DFT results

compound; space group; method; result
Pb1 Te2 Tl2; R-3m, rhombohedral; r²SCAN+rVV10 shifted to the HSE06 gap; "theoretical onset energy in excess of the band gap Eg 0.66 eV; threshold energy for direct absorption of 10 per micrometer 1.67 eV; absorption coefficient at 589 nm from direct transitions 54 per μm; maximum theoretical PV efficiency for a 0.5-micrometer-thick absorber (direct absorption only) 15.1 %"
Ni3CoS4; P-43m; DFT-HSE06; theoretical band gap 0.00 eV